First-principles data

| compound | symmetry | system | method | lowest optical-branch frequency at the BZ center (negative for an imaginary mode) [cm^-1] |
|---|---|---|---|---|
| TiTa2 | P-3m1, #164 | - | DFT (PBE) | 82.39 |
| alpha-titanium | - | uniaxial strain ε = +1.5% along [0001] | DFT (PBEsol) | 125.2 |